First-principles data

An ordered monolayer of the alkyne C8H6 (R-C≡CH → RCC* + ½ H2, R = phenyl) on bare Cu(111) (3.64 molecules per nm², 1 per cell) was studied in optB88-vdW on rev-vdW-DF2 geometries (remark: not checked against measurements), where its reaction energy per molecule relative to the uncoated surface and gas-phase molecules (negative = favorable) equals -1.11 eV.
Within r2SCAN+rVV10 on rev-vdW-DF2 geometries, an ordered monolayer of the sulfonic acid C10H5F17O3S (R-SO3H → RSO3* + H*, R = 1H,1H,2H,2H-perfluorodecyl, H* on a surface anion) on bare α-Al2O3(0001) (3.41 molecules per nm², 2 per cell) (remark: not checked against measurements) is found to have a reaction energy per molecule relative to the uncoated surface and gas-phase molecules (negative = favorable) of -3.78 eV.